Computed values

We ran GW (G₀W₀@PBE) on Al<sub>3</sub>P<sub>2</sub>As in P3m1 and found that its computed band gap E<sub>g</sub> is 1.98 eV. We ran PBEsol on Pb<sub>6</sub>SnTe<sub>7</sub> in R-3 (remark: doubtful) and found that its m<sub>e</sub>* is 0.12 m₀. We ran PBEsol on TaNbW2Mo2 in Amm2 (+2% uniaxial strain along [010]) and found that its DOS near E<sub>F</sub> (about ±0.2 eV) is 0.494 states/eV per atom, its elastic strain energy is 5.357 meV/atom and its σ (uniaxial, tension positive) is 5.059 GPa. When Hf<sub>3</sub>NbO<sub>8</sub> in I-42m (-1.5% uniaxial strain along [001]) is calculated with PBE (remark: doubtful: the average over energy may be far from the value at the Fermi level itself, and can even change the other way), the DOS near E<sub>F</sub> (about ±0.4 eV) is 0.340 states/eV per atom. When Ga2Al3P3As2 in R3m (+0.75% biaxial strain in the (0001) plane) is calculated with PBE, the m<sub>e</sub>* is 0.12 m₀. We ran PBEsol on Pt2PdNiSi4 in Pm and found that its mean atomic volume is 14.1 Å³/atom. We ran SCAN on IrPdSi2 in P21/m (remark: doubtful: it includes the strain energy of another functional's geometry) and found that its E<sub>form</sub> is -0.72 eV per atom. When Fe<sub>2</sub>Co<sub>3</sub>Ni<sub>3</sub> in P-4m2 (+0.5% biaxial strain in the (001) plane) is calculated with LDA, the mean atomic volume is 10.2 Å³/atom. When TiNb2TaC4 in P2/m is calculated with MACE-MPA-0 (machine-learned potential) (remark: without LO-TO splitting), the maximum zone-center phonon frequency (no LO-TO splitting) is 718 cm^-1. We ran HSE06@PBE on SnZnO2 in P4mm and found that its computed band gap E<sub>g</sub> is 2.20 eV. When HfMo2 in Fd-3m (-0.5% uniaxial strain along [110]) is calculated with SevenNet-0 (machine-learned potential), the elastic strain energy is 0.160 meV/atom and the σ (uniaxial, tension positive) is -0.559 GPa. When Na<sub>3</sub>LiZn<sub>2</sub>S<sub>4</sub> in Imm2 is calculated with PBE, the m<sub>e</sub>* is 0.23 m₀. We ran HSEsol on Hf<sub>2</sub>GeSiO<sub>8</sub> in C2/m and found that its computed band gap E<sub>g</sub> is 3.25 eV. When TaCrTe4 in P2/m (AFM, alternating (100) planes) is calculated with rev-vdW-DF2, the unit cell dimension a is 6.392 Å, the b-axis length is 3.746 Å, the unit-cell parameter c is 6.687 Å, the density is 7.709 g/cm^3 and the mean nearest-neighbor separation is 2.723 Å. We ran PET-OMAD-S (machine-learned potential) on YInSc<sub>5</sub>N<sub>7</sub> in Cm (-1% biaxial strain in the (001) plane) and found that its elastic strain energy is 3.122 meV/atom and its average in-plane stress (tensile positive) is -4.288 GPa. We ran PBE on LaAgO<sub>3</sub> in R-3c (started as R-3c) (remark: doubtful) and found that its DOS near E<sub>F</sub> (about ±0.2 eV) is 0.199 states/eV per atom.